DFT results

LiPoO2Br in P21/m, (010) surface, 8.2 Å film; PET-MAD-S 1.6 (machine-learned potential); surface energy: 0.43 J m-2